Computed values

1. PtTa (#129), biaxially strained by -1.5% in the (100) plane: EAM (force field) E_strained − E_unstrained 2.588 meV/atom, average in-plane stress (σ_xx + σ_yy)/2 (tensile > 0) -1.619 GPa
2. CuYBC (#129): SOGGA11 formation energy per atom -0.52 eV atom⁻¹
3. AlGa4PSb4 (#160): SevenNet-0 (machine-learned potential) elastic modulus C44 16.30 GPa, isotropic Poisson ratio (VRH) 0.324, empirically predicted hardness H_V 2.669 GPa, longitudinal wave velocity of the polycrystalline aggregate 3.741 km/s, aggregate shear-wave velocity V_S 1.909 km/s, Debye temperature (elastic) 209.2 K
4. BiAuO4 (#82): PBEsol frequency of the lowest Γ-point optical mode (negative values denote imaginary frequencies) 120.3 cm⁻¹